Calculated properties

[r2SCAN on r2SCAN+rVV10 geometries] hydroxylated hexagonal La2O3(0001) surface at a coverage of 10.0 OH nm⁻², N atom (in C6H18N3Ta; bonded to 2 C and Ta; N-C 1.44 Å, N-Ta 2.08 Å; one of 2 alike) of the adsorbed product of the step O-H* + O-Ta(NMe2)4* → (O)2Ta(NMe2)3* + HNMe2 (earlier: Ta(NMe2)5 binds at O-H and loses NMe2 as HNMe2), coverage 0.83 per nm² (remark: one of several forms of this termination; the surface is metastable, as it has a lower form; the product may have lower forms; a little less sure, as it converged slowly): Bader charge of N (with the core hole, counting its charge) = -1.19 e, adsorbate's gain of Bader electrons with the core hole (which overstates the charge transfer) = 0.23
[DFT-r2SCAN] AlN, Pd_Al center, charge -3: Bader charge of N (mean over 2 atoms 2.2 Å from the defect's centre) = -2.25 e, Bader charge of N (mean over 2 atoms 2.4 Å from the defect's centre) = -2.28 e, Bader charge of Al (one atom 2.6 Å from the defect's centre) = 2.39 e, Bader charge of Al (mean over 4 atoms 2.9 Å from the defect's centre) = 2.39 e, Bader charge of Al (mean over 2 atoms 3.1 Å from the defect's centre) = 2.40 e, Bader charge of Al (mean over 3 atoms 3.3 Å from the defect's centre) = 2.40 e
[DFT-r2SCAN] monoclinic HfO2(010) sandwiched between TiN(001) electrodes, N atom (bonded to 4 Ti at 2.05 to 2.10 Å and 1 La at 2.52 Å; bonded to the added La; in the electrode's outer plane) at La on Ti's site (1.0 Å outside the electrode's outer plane) in a stack (remark: one small model of the interface; the stack has a lower, rebuilt form; includes a wider rearrangement of the stack): Bader charge of N (ground state) = -1.69 e
[r2SCAN on r2SCAN+rVV10 geometries] clean (-111)-oriented monoclinic ZrO2 surface, N atom (in C12H29N3Ta; bonded to C and Ta, and to Zr of the surface) of reacted Ta(NtBu)(NEt2)3 (split into C12H29N3Ta (on O and Zr) and C4H10N (on Zr)), coverage 0.56 per nm² (remark: other products may be lower): Bader charge of N (ground state) = -1.35 e, Bader charge of N (with the core hole, counting its charge) = -1.20 e, adsorbate's gain of Bader electrons with the core hole (which overstates the charge transfer) = 0.24
[r2SCAN on r2SCAN+rVV10 geometries] bare, unpassivated (110) GaAs, N atom (bonded to 2 C and Sn; one of 2 alike) of intact adsorbed Sn(NMe2)4, coverage 0.74 per nm² (remark: partly dissociated, with a bond stretched by over 18%): Bader charge of N (ground state) = -1.29 e, Bader charge of N (with the core hole, counting its charge) = -1.21 e, adsorbate's gain of Bader electrons with the core hole (which overstates the charge transfer) = 0.33, range of the initial-state N 1s shifts over the like atoms (highest less lowest) = 0.23 eV
[r2SCAN on r2SCAN+rVV10 geometries] TiN(111) with NH adsorbed at 100% of the lattice positions that the next N atoms would occupy, N atom (in NH3, which has no bond to the surface; bonded to 3 H; accepting an H bond from N, donating an H bond to N) of reacted NH2 (turned into NH3 (with H from the slab, with no bond to the surface)), coverage 1.08 per nm² (remark: an idealized termination; other products may be lower; a charge-transfer final state, so the main line may lie higher): Bader charge of N (with the core hole, counting its charge) = -1.36 e, adsorbate's gain of Bader electrons with the core hole (which overstates the charge transfer) = 0.60
[r2SCAN on r2SCAN+rVV10 geometries] adsorbate-free Mo (110) facet, N atom (bonded to 2 C and Ta, and to Mo of the surface; one of 2 alike) of intact adsorbed Ta(NtBu)(NEt2)3, coverage 0.65 per nm²: Bader charge of N (ground state) = -1.22 e, Bader charge of N (with the core hole, counting its charge) = -1.19 e, adsorbate's gain of Bader electrons with the core hole (which overstates the charge transfer) = 0.69
[DFT-r2SCAN] Cu2O (Pn-3m), N on O's site next to Zn on Cu's site, charge 0, atom: N with 3 Cu at 1.82 Å and 1 Zn at 1.83 Å, part of the defect: Bader charge of N (ground state) = -1.22 e
[DFT-r2SCAN] MIM capacitor with TiN(001) electrodes, amorphous HfO2 and amorphous SiO2 dielectrics and 1.7 added O per nm², N atom (bonded to 1 H at 1.02 Å and 5 Ti at 2.13 to 2.29 Å; bonded to the added H; in the electrode's outer plane against the amorphous HfO2) at interstitial H (1.0 Å outside the electrode's outer plane against the amorphous HfO2) in a stack (remark: one small model of the interface; the stack has a lower, rebuilt form): Bader charge of N (ground state) = -1.69 e
[DFT-r2SCAN] hexagonal Os (P63/mmc, No. 194), vacancy-trapped nitrogen, N next to 3 Os: Bader charge of N = -0.85 e, Bader volume of N = 9.1 Å³
[r2SCAN on r2SCAN+rVV10 geometries] adsorbate-free W (110) facet, N atom (in CH3N; bonded to C, and to 3 W of the surface) of the adsorbed product of the step NMe2* → NMe* + CH3* (earlier: NMe2 is adsorbed alone), coverage 0.88 per nm² (remark: the product may have lower forms): Bader charge of N (ground state) = -1.39 e, Bader charge of N (with the core hole, counting its charge) = -1.28 e, adsorbate's gain of Bader electrons with the core hole (which overstates the charge transfer) = 0.72
[r2SCAN on r2SCAN+rVV10 geometries] α-cristobalite SiO2(101) with 4.9 single silanols per nm², N atom (in C6H17HfN2S; bonded to 2 C and Hf; one of 2 alike) of the adsorbed product of the step O-Hf(NEtMe)3* + H2S → O-Hf(NEtMe)2(SH)* + HNEtMe (earlier: Hf(NEtMe)4 binds at O-H and loses NEtMe as HNEtMe), coverage 0.61 per nm² (remark: the product may have lower forms): Bader charge of N (ground state) = -1.27 e, Bader charge of N (with the core hole, counting its charge) = -1.19 e, adsorbate's gain of Bader electrons with the core hole (which overstates the charge transfer) = 0.12
[r2SCAN on r2SCAN+rVV10 geometries] a-HfO2 functionalized with OH at 6.7 groups/nm², N atom (in C6H16HfN2; bonded to 2 C and Hf; one of 2 alike) of the adsorbed product of the step O-H* + O-Hf(NEtMe)3* → (O)2Hf(NEtMe)2* + HNEtMe (earlier: Hf(NEtMe)4 binds at O-H and loses NEtMe as HNEtMe), coverage 0.84 per nm² (remark: one small patch, and a learned potential made the glass; the product may have lower forms): Bader charge of N (ground state) = -1.29 e, Bader charge of N (with the core hole, counting its charge) = -1.21 e, adsorbate's gain of Bader electrons with the core hole (which overstates the charge transfer) = 0.18, range of the initial-state N 1s shifts over the like atoms (highest less lowest) = 0.14 eV
[DFT-r2SCAN] β-Si3N4 (P63/m, No. 176), O_i–Hf_Si, charge 0: Bader charge of N (one atom 1.5 Å from the defect's centre) = -1.43 e, Bader charge of N (mean over 2 atoms 2.2 Å from the defect's centre) = -2.13 e, Bader charge of Si (mean over 2 atoms 2.8 Å from the defect's centre) = 3.08 e, Bader charge of N (one atom 2.8 Å from the defect's centre) = -2.29 e, Bader charge of N (one atom 2.9 Å from the defect's centre) = -2.14 e, Bader charge of Si (mean over 2 atoms 3.0 Å from the defect's centre) = 3.08 e
[DFT-r2SCAN] GaN, Ca_Ga–B_Ga, charge -1: Bader charge of N (one atom 3.6 Å from the defect's centre) = -1.66 e, Bader charge of Ga (mean over 2 atoms 3.9 Å from the defect's centre) = 1.60 e, Bader charge of Ga (one atom 4.3 Å from the defect's centre) = 1.61 e, Bader charge of Ga (one atom 4.6 Å from the defect's centre) = 1.61 e
[DFT-r2SCAN] one nitrogen atom introduced into the amorphous Ta4N structure, in one cell, at the highest saddle of the easiest endless path, with nearby atoms Ta 1.98, Ta 1.99, Ta 2.04, Ta 2.08 Å away (remark: a learned potential made the glass): Bader charge of N = -1.60 e, rough partial volume of N = 8.8 Å³, largest displacement of a host atom (one of Ta) = 0.41 Å
[DFT-r2SCAN] tetragonal Al3Nb (I4/mmm, No. 139), migration of the nitrogen interstitial, at the highest saddle for diffusion in three dimensions, N next to 3 Al and 1 Nb: Bader charge of N = -2.24 e, Bader volume of N = 13.3 Å³
[r2SCAN on r2SCAN+rVV10 geometries] adsorbate-free Cu (111) facet, N atom (bonded to 2 C and Ge; N-C 1.47 to 1.48 Å, N-Ge 1.89 Å) of intact adsorbed Ge(NMe2)4, coverage 1.14 per nm²: Bader charge of N (ground state) = -1.22 e
[DFT-r2SCAN] 2H-WS2, Ta_W–N_S, 2H polytype, at the measured lattice, charge 0, atom: N with 2 W at 2.00 Å and 1 Ta at 2.03 Å, part of the defect: Bader charge of N (ground state) = -1.24 e
[r2SCAN on r2SCAN+rVV10 geometries] bare TiSi2 (001) substrate (C54 phase), N atom (bonded to 2 C and Ta; N-C 1.43 to 1.45 Å, N-Ta 2.04 Å; one of 4 alike) of intact adsorbed Ta(NMe2)5, coverage 0.64 per nm² (remark: the thin slab distorts; the surface is metastable, as it has a lower form; at best metastable, as a reacted form is lower): Bader charge of N (ground state) = -1.28 e, range of the initial-state N 1s shifts over the like atoms (highest less lowest) = 0.06 eV
[r2SCAN on r2SCAN+rVV10 geometries] bare Ge(100) slab with p(2×2) dimer buckling, N atom (bonded to N and C, and to Ge of the surface) of intact adsorbed benzotriazole, coverage 0.78 per nm² (remark: less sure, as electrons probably drifted into a level that the hole pulls down): Bader charge of N (with the core hole, counting its charge) = -0.85 e, adsorbate's gain of Bader electrons with the core hole (which overstates the charge transfer) = 0.35
[DFT-r2SCAN] amorphous Al2O3 between TiN(001) electrodes with 5.2 more O per nm², N atom (bonded to 6 Ti at 2.10 to 2.15 Å; 3.0 Å from the defect's centre; 2.2 Å into the electrode from the electrode's other outer plane) at an N vacancy (4.3 Å into the electrode from the electrode's outer plane) in a stack (remark: one small model of the interface; the stack has a lower, rebuilt form): Bader charge of N (ground state) = -1.85 e
[r2SCAN on r2SCAN+rVV10 geometries] Si(100)-2×1 surface saturated with H–Si–Si–OH dimers, all oriented the same way within a row, N atom (bonded to 2 C and Al; one of 2 alike) of intact adsorbed Al(NMe2)3, coverage 0.85 per nm² (remark: the surface is metastable, as it has a lower form; at best metastable, as a reacted form is lower): Bader charge of N (ground state) = -1.53 e, Bader charge of N (with the core hole, counting its charge) = -1.30 e, adsorbate's gain of Bader electrons with the core hole (which overstates the charge transfer) = 0.10, range of the initial-state N 1s shifts over the like atoms (highest less lowest) = 0.06 eV
[r2SCAN on r2SCAN+rVV10 geometries] a-InGaZnO4 functionalized with OH at 6.9 groups/nm², N atom (in C12H29N3Ta; bonded to 2 C and Ta) of the adsorbed product of the step O-H* + Ta(NtBu)(NEt2)3 → O-Ta(NtBu)(NEt2)2* + HNEt2, coverage 0.86 per nm² (remark: one small patch, and a learned potential made the glass; the surface is metastable, as it has a lower form; the product may have lower forms): Bader charge of N (ground state) = -1.24 e, Bader charge of N (with the core hole, counting its charge) = -1.19 e, adsorbate's gain of Bader electrons with the core hole (which overstates the charge transfer) = 0.20